According to PBEsol, the PtPb2 (100) surface [I4/mcm] (film thickness 10.5 Å) has a near-Fermi-level density of states (DOS, window half-width ≈ 0.2 eV) of 0.647 states/eV per atom.

At the r2SCAN level, Zn substituting for Ti in CaTi2O4 [Cmcm] (1 in 12) shows a cell parameter a of 3.072 angstrom, a unit cell dimension b of 9.720 angstrom, a lattice constant c of 10.02 angstrom, an average nearest-neighbor distance at the 6-coordinate dopant site of 2.099 angstrom and a change in cell volume per atom of 0.035 %.

According to HSE06, the CaZrIr2Al (100) surface [I-4m2] (film thickness 8.4 Å) (remark: doubtful: it includes the strain energy of another functional's geometry) has a surface energy γ of 1.4 J/m².

At the PBEsol level, an antimony substitutional on selenium (Sb(Se)) in AgGaSSe [I212121] (10% Sb substitution) shows a total magnetic moment per cell of 0.995 μ_B and a largest single-site spin moment (m_max) of 0.200 μ_B.

According to v2-sregTM, the ScTa2Ru (010) surface [Immm] (film thickness 9.0 Å) has a work function φ of 4.5 eV.

At the PBEsol level, a (11-20) slab of zinc(II) selenide (ZnSe) [R3m] (film thickness 10.0 Å) shows a surface energy γ of 0.4 J/m². When ZnSe (F-43m) is measured, the surface energy is 0.6 J/m² ((110) face, fracture energy, fracture experiments).

According to PBEsol, the Zr4CN3 (11-20) surface [P-3m1] (film thickness 8.0 Å) has a surface energy γ of 2.9 J/m².

According to HSE06, the Sc2SbBi (100) surface [Pbcm] (film thickness 8.3 Å) has a valence band maximum below the vacuum level of 4.4 eV.